Simulation summary

Formula  Space group  Theory  Result
CErFe  P4<sub>2</sub>/mmc  r2SCAN meta-GGA  density 8.45 g/cm³; energy above competing phases 25 meV/atom; states at Fermi level 0.17 per eV per atom
K2NiN2H2  C2/m  r2SCAN+rVV10  density 2.54 g/cm³; energy above competing phases 186 meV/atom; cohesive energy 3.14 eV/atom
Ni3PtO5  Pm  r2SCAN+U  volume 10 Å³/atom
Ag<sub>3</sub>Bi<sub>3</sub>NiSc  Pmmn  r2SCAN+rVV10  density 9.98 g/cm³; energy above competing phases 93 meV/atom; cohesive energy 3.46 eV/atom; states at Fermi level 0.32 per eV per atom